Calculated properties

hydroxylated monoclinic HfO$_2$(001) surface (7.6 bridging OH/nm²), C atom (bonded to 3 H and C) of intact adsorbed EtOH, coverage 0.95 per nm²; HSE06 ΔSCF on r2SCAN+rVV10 geometries (remark: its lab check passed, but had no case like this); core-level C 1s binding energy (from the vacuum level of the adsorbate-free surface, calibrated to one measured line): 290.63 eV
non-crystalline Al$_2$O$_3$ carrying 7.2 OH per nm² of surface, C atom (in C16H41HfN4; bonded to 2 H, N and C; C-N 1.47 Å, C-C 1.53 Å) of reacted Hf(NEt2)4 (turned into C16H41HfN4 (with H from the slab, on O)), coverage 0.45 per nm²; HSE06 ΔSCF on r2SCAN+rVV10 geometries (remark: its lab check passed, but had no case like this; one small patch, and a learned potential made the glass; the surface is metastable, as it has a lower form; other products may be lower); core-level C 1s binding energy (from the vacuum level of the adsorbate-free surface, calibrated to one measured line): 290.11 eV
amorphous SiO2 with 2.1 OSiMe3 and 2.1 OH per nm², C atom (in C5H10O2; bonded to 2 O and C, and to C of the surface) of reacted tBuCOOH (turned into C6H13O2 (with CH3 from the slab, on Si)), coverage 0.69 per nm²; PBEsol ΔSCF on r2SCAN+rVV10 geometries (remark: its lab check passed, but had no case like this; one small patch, and a learned potential made the glass; the surface is metastable, as it has a lower form; other products may be lower); core-level C 1s binding energy (from the vacuum level of the adsorbate-free surface, calibrated to one measured line): 292.31 eV